{"formula": "TlBr2I", "sg": "C2/m, #12", "xc": "rev-vdW-DF2", "remark": "without LO-TO splitting", "top zone-centre optical mode [cm⁻¹]": 157}
{"formula": "Ca2CuAuN", "sg": "P4/mmm, #123", "xc": "PBEsol", "bulk modulus K [GPa]": 79}
{"formula": "ScIrAg6", "sg": "Fm-3m", "xc": "r2SCAN", "density [g/cm3]": 10.71, "mean nearest-neighbour distance [Å]": 2.894, "a [Å]": 8.186, "avg. NN distance at the Ag site (12 neighbors) [Å]": 2.894}
{"formula": "Ga3BP4", "sg": "Amm2, #38", "xc": "PET-MAD-S 1.6 (machine-learned potential)", "lowest zone-centre optic mode frequency (negative when imaginary) [cm⁻¹]": 86.61, "lattice thermal conductivity (κxx + κyy + κzz)/3 at 300 K [W m-1 K-1]": 35.12, "average lattice thermal conductivity of the isotopically pure crystal at 300 K [W m-1 K-1]": 36.77}
{"formula": "Y2ScInN4", "sg": "Cmmm", "case": "at 8 GPa", "xc": "r2SCAN", "distance from Y to its farthest first-shell neighbor [Å]": 2.347, "ΔV/V [%]": -4.042}
{"formula": "HgZn7S6Se2", "sg": "P3m1, #156", "xc": "PET-OMAD-S (machine-learned potential)", "G_Hill [GPa]": 29.12, "VRH-averaged elastic modulus E [GPa]": 76.70, "second-order elastic constant C11 [GPa]": 109.0, "second-order elastic constant C12 [GPa]": 52.97, "second-order elastic constant C13 [GPa]": 43.21, "second-order elastic constant C33 [GPa]": 131.9}
{"formula": "CaHfSb2", "sg": "R3m, #160", "xc": "MACE-MPA-0 (machine-learned potential)", "remark": "without LO-TO splitting", "top zone-centre optical mode [cm⁻¹]": 172}
{"formula": "SrPdO3", "sg": "P6_3mc, #186", "xc": "r2SCAN", "remark": "without LO-TO splitting", "top zone-centre optical mode [cm⁻¹]": 632}
{"formula": "AlNbO4", "sg": "I41md", "xc": "r2SCAN+rVV10", "ΔHf [eV atom⁻¹]": -3.09}
{"formula": "HfPtPd2", "sg": "P4/mmm, #123", "xc": "r2SCAN", "ρ0λ within the basal plane [10⁻¹⁶ Ω m²]": 59.23, "c-axis resistivity–mean free path product [10⁻¹⁶ Ω m²]": 57.46}
{"formula": "HfPdCuSn", "sg": "F-43m", "xc": "TM", "mean atomic volume [Å3/atom]": 16.7}
{"formula": "ScAs3Se6", "sg": "R3m, #160", "xc": "HSE06+D3(BJ)", "calculated bandgap [eV]": 1.03}
{"formula": "AuGeAs2", "sg": "C2/m, #12", "case": "+3% biaxial strain parallel to (100)", "xc": "PBEsol", "mean atomic volume [Å3/atom]": 20.6}
{"formula": "Zr2Se", "sg": "P-3m1, #164", "case": "same cell size and shape as Zr2S", "xc": "LDA", "electronic DOS in a window of about ±0.2 eV centered on the Fermi energy [states/eV per atom]": 0.469, "mean Fermi speed [10⁵ m/s]": 3.758}
{"formula": "CSi11", "sg": "Pmm2, #25", "xc": "HSE06", "calculated Eg (direct) [eV]": 0.390}
{"formula": "TiNi2Pb", "sg": "Fm-3m, #225", "xc": "PBEsol", "bulk modulus K [GPa]": 159}